a single Mo adatom on Ru(0001) with In in a quarter of its top layer by transition-state theory on PBEsol (remark: not checked against measurements; the added element's arrangement is assumed) → hopping rate per path in the easiest direction at 25 °C 4.6e-24 s⁻¹, hopping rate per path in the easiest direction at 100 °C 7.6e-17 s⁻¹, hopping rate per path in the easiest direction at 250 °C 1.3e-08 s⁻¹, hopping rate per path in the easiest direction at 400 °C 0.00046 s⁻¹
isolated Mo atom adsorbed on Cu(111) covered by two pseudomorphic Ru overlayers by transition-state theory on PBEsol (remark: not checked against measurements; the adatom is partly embedded, or the surface buckles under it; probably depends on the cell's size; the added element's arrangement is assumed; the prefactor is assumed, and may be tenfold off) → hopping rate per path in the easiest direction at 25 °C 0.36 s⁻¹, hopping rate per path in the easiest direction at 100 °C 210 s⁻¹, hopping rate per path in the easiest direction at 250 °C 310000 s⁻¹, hopping rate per path in the easiest direction at 400 °C 1.9e+07 s⁻¹
single palladium atom on the (0001) face of cobalt by transition-state theory on RPBE (remark: the same calculation in r2SCAN+rVV10 missed its lab check on barriers) → hopping rate per path in the easiest direction at 25 °C 3.2e+10 s⁻¹, hopping rate per path in the easiest direction at 100 °C 7.1e+10 s⁻¹
a single Ru adatom on two layers of pseudomorphic Ag on Mo(110) by transition-state theory on RPBE with r2SCAN+rVV10's prefactor (remark: not checked against measurements; the added element's arrangement is assumed) → hopping rate per path in the easiest direction at 25 °C 2.4e+07 s⁻¹, hopping rate per path in the easiest direction at 100 °C 2.6e+08 s⁻¹, hopping rate per path in the easiest direction at 250 °C 3.9e+09 s⁻¹, hopping rate per path in the easiest direction at 400 °C 1.7e+10 s⁻¹
single iridium atom on the (111) face of rhodium by transition-state theory on PBEsol (remark: the same calculation in r2SCAN+rVV10 missed its lab check on barriers; functionals disagree on its spin) → hopping rate per path in the easiest direction at 25 °C 3.7e+08 s⁻¹, hopping rate per path in the easiest direction at 100 °C 2.1e+09 s⁻¹, hopping rate per path in the easiest direction at 250 °C 1.5e+10 s⁻¹, hopping rate per path in the easiest direction at 400 °C 4.6e+10 s⁻¹
single Cu adatom on a single pseudomorphic layer of Au on W(110) by transition-state theory on RPBE with r2SCAN+rVV10's prefactor (remark: not checked against measurements; the added element's arrangement is assumed) → hopping rate per path in the easiest direction at 25 °C 7.7e+07 s⁻¹, hopping rate per path in the easiest direction at 100 °C 6e+08 s⁻¹, hopping rate per path in the easiest direction at 250 °C 6.2e+09 s⁻¹, hopping rate per path in the easiest direction at 400 °C 2.3e+10 s⁻¹